With DFT-PBEsol, we obtain for Al8 C3 Si3 (P1, no. 1) a DOS within ~0.4 eV of E_F of 0.213 states/eV per atom.